Calculations on Nb2Co2InSb (No. 115) with HSE06 yield a calculated band gap of 0.55 eV.
With HSE06, we obtain for VO(PO4) (No. 85) a calculated band gap of 3.65 eV.
Calculations on Sr2LaAlGe2O9 (P3m1) with HSE06 yield a calculated band gap of 3.78 eV.
With HSE06, we obtain for NaF2 (No. 139) a calculated band gap of 3.53 eV.
Calculations on LiZn2InTe4 (No. 121) with HSE06 yield a calculated band gap of 2.19 eV.
Calculations on Cs3GaSb2 (No. 71) with r2SCAN yield a calculated band gap of 0.91 eV.
Calculations on LiSc2InS4 (No. 166) with r2SCAN yield a calculated band gap of 1.14 eV.
Calculations on Sr(N3)2 (No. 70) with PBE0 yield a calculated band gap of 5.75 eV.
With HSEsol, we obtain for Tl2BaHfTe4 (No. 121) a calculated band gap of 1.73 eV.
Calculations on HgBe4Te4 (R3m) with HSE06 yield a calculated band gap of 1.37 eV.
Calculations on Ba6Y17InO32 (No. 6) with HSE06 yield a calculated band gap of 2.73 eV.
With r2SCAN, we obtain for Ag2NiO3 (Cm) a calculated band gap of 0.28 eV.
With HSEsol, we obtain for AuGaS2 (No. 72) a calculated band gap of 1.54 eV.
With HSE06, we obtain for SmIn2Ga3O9 (P63cm) (remark: 4f levels left out) a calculated band gap of 3.60 eV.
Calculations on KOsF6 (No. 148) with PBE0 yield a calculated band gap of 4.64 eV.
Calculations on LiTiPtGa (No. 186) with HSE06 yield a calculated band gap of 0.00 eV.